| crystal | space group | case | functional | remark | result |
|---|---|---|---|---|---|
| the aqueous cleavage of the Si-N bond of Si(CH3)(OH)2-NHSiH3 (a cluster model of SiCN) by F⁻ with NH4⁺ | - | 3 further explicit waters, etchant at 1 mol/L, its parts already together, associative path | LC-ωPBE-D3(BJ)/SMD//B3LYP-D4 | this method missed its lab check | free energy of the pre-reaction complex with respect to the isolated reactants at 25 °C 21.4 kJ/mol; Gibbs energy of activation Δ‡G for TS1 measured from the isolated reactants (formation of the Si-F bond, 25 °C) 62.9 kJ/mol; Gibbs free energy at 25 °C of adduct intermediate Int1 referenced to the infinitely separated reactants 47.5 kJ/mol; Gibbs free energy of the second transition state (H transfer) relative to the separated reactants at 25 °C 59.9 kJ/mol; G(INT2, adduct) − G(separated reactants) at 25 °C 36.4 kJ/mol; ΔG(separated reactants → Si-N cleavage TS3) at 25 °C 40.5 kJ/mol |
| bixbyite In2O3 | Ia-3 | N on O's site next to Zn on In's site, charge +2, spin 1, on the In site with 6 O at a mean 2.19 Å, about C1 symmetry, nucleus: In with 5 O at 2.09 to 2.19 Å, 3.4 Å from the atom with the most spin | hybrid DFT (HSE06) | the isotropic part lacks core polarization | A_iso(¹¹⁵In) 1.50 MHz; ¹¹⁵In anisotropic HF coupling A_aniso (A∥ = A_iso + 2A_aniso) 2.73 MHz |
| wurtzite cadmium(II) sulfide | P63mc, hexagonal | substitutional Rh on the Cd site (Rh_Cd) | r2SCAN+rVV10 with HSE06 band edges | a charge may not be stable | highest stable charge state 2 e |
| a-C:H with a hydrogen content of 36 at.% (simulation cell C96H54) | - | reaction C=C + HBr → C(Br)-CH of one molecule with one C=C bond, at one 1.34 Å bond picked as typical, with the attacked C bonded to 1 H and 2 C, and the double bond's other C to 3 C at angles of 114° and 123° to the bond | PBE0-D3(BJ) on r2SCAN+rVV10 geometries | the glass is a bond-switching model; the highest of 2 saddles | calculated zone-centre energy gap of the cell at the reaction's saddle point 2.45 eV |
| m-zirconium oxide | - | substitutional As on the O site (As_O), O sublattice position coordinated by 4 Zr atoms, mean separation 2.21 Å, total spin magnetization 0 μB (charge state +5), 1 μB (charge state +4), metastable state of the +5 defect | DFT (r2SCAN) | it has rearranged away from the named sites; one charge is never the lowest (negative U); an unsure charge correction; the carrier changes its orbital on the way; the host also self-traps holes; such barriers missed their lab check, and real ones can be far lower | hole capture barrier E_b (classical, CCD, initial charge state q = +4) 0.07 eV; hole capture barrier from Marcus theory (initial charge state +4) 0.11 eV |
| a 4-atom Fe cluster on monolayer MoSe2 | - | - | r2SCAN+rVV10 | this method missed its lab check; reactions weren't searched for, so a lower one may exist | energy of the configuration with broken surface bonds relative to the lowest-energy intact one -2.77 eV |
| aqueous cleavage of the Si-O bond of Si(C(CH3)3)(CH3)2-OSiH3 (a cluster model of a silylated oxide or low-k film) by OH⁻ | - | 3 additional explicit water molecules, 1 M etchant, associative mechanism | ωB97M-V/SMD//B3LYP-D4 | this method missed its lab check | electronic energy of the entrance-channel complex relative to the separated-reactant asymptote -29.3 kJ/mol; electronic energy of the Si–O bond-forming first transition state with respect to the separated reactants 15.0 kJ/mol; electronic energy of the intermediate adduct with respect to the isolated reactants 2.6 kJ/mol; electronic energy ΔE of the second TS (rupture of the Si–O bond) measured from the separated reactants 7.0 kJ/mol; product complex (PC) electronic energy relative to infinitely separated reactants -63.9 kJ/mol |
| the transition state in the aqueous oxidation of the Ge-Ge bond of Ge(GeH3)3-GeH3 (a cluster model of germanium) by H2SO5 | - | 3 further explicit waters, etchant at 1 mol/L, its parts already together, one-step oxidation; at this point: 2 Ge-O bonds form, Ge-Ge breaks, O-O breaks and 2 H transfers | ωB97M-V/SMD//B3LYP-D4 | probably too high, as this functional overestimates saddles with a long O-O bond | Wiberg bond index of the Ge–Ge bond to the leaving group 0.80; IAO net charge q(Ge) of the central atom -0.10 e; net atomic charge of the leaving Ge from IAO population analysis 0.38 e; forming-bond Ge–O Wiberg index 0.14 |